First-principles data

Hf0.5Zr0.5O2 with the monoclinic P21/c structure, Lu acceptors on 6.25% of the cation sublattice, O-site vacancies (1.56%) providing charge compensation (film constrained in plane to the (111) net of the polar phase, biaxially strained by 0%, own lowest-energy orientation, alloy modeled by one Hf15Zr15Lu2O63 SQS) was studied in r2SCAN+rVV10 (remark: the monoclinic phase is strongly distorted), where its effective coordination number of Lu equals 6.1, its mean bond length of Lu equals 2.220 Å, its effective coordination number of Hf equals 6.2, its mean bond length of Hf equals 2.113 Å, its effective coordination number of Zr equals 6.2 and its mean bond length of Zr equals 2.132 Å.
lutetium-doped HfO2, antipolar orthorhombic phase (Pbca), 6.25% of cation sites doped, 1.56% of oxygen sites vacant as compensation (fully relaxed, single Hf30Lu2O63 SQS) was studied in r2SCAN+rVV10, where its effective coordination number of Lu equals 6.4, its mean bond length of Lu equals 2.214 Å, its effective coordination number of Hf equals 6.8, its mean bond length of Hf equals 2.131 Å, its effective coordination number of O equals 3.4 and its mean bond length of O equals 2.133 Å.
Within r2SCAN+rVV10, antipolar orthorhombic Pbca ZrO2 with cation fractions of 6.25% lutetium and 6.25% tantalum (fully relaxed, single Zr28Lu2Ta2O64 SQS) is found to have an effective coordination number of Lu of 6.9, a mean bond length of Lu of 2.233 Å, an effective coordination number of Zr of 6.8, a mean bond length of Zr of 2.148 Å, an effective coordination number of Ta of 6.8 and a mean bond length of Ta of 2.052 Å.
Within r2SCAN+rVV10, HfO2 with the monoclinic P21/c structure, Lu acceptors on 12.5% of the cation sublattice, O-site vacancies (3.12%) providing charge compensation (fully relaxed, single Hf28Lu4O62 SQS) is found to have an effective coordination number of Lu of 6.5, a mean bond length of Lu of 2.219 Å, an effective coordination number of Hf of 6.5, a mean bond length of Hf of 2.119 Å, an effective coordination number of O of 3.4 and a mean bond length of O of 2.129 Å.
Lu/Ta co-doped tetragonal HfO2 (P42/nmc) with 3.12% Lu and 3.12% Ta on the cation sites (fully relaxed, single Hf30LuTaO64 SQS) was studied in r2SCAN+rVV10, where its effective coordination number of Lu equals 7.4, its mean bond length of Lu equals 2.261 Å, its effective coordination number of Hf equals 6.6, its mean bond length of Hf equals 2.136 Å, its effective coordination number of Ta equals 5.0 and its mean bond length of Ta equals 1.965 Å.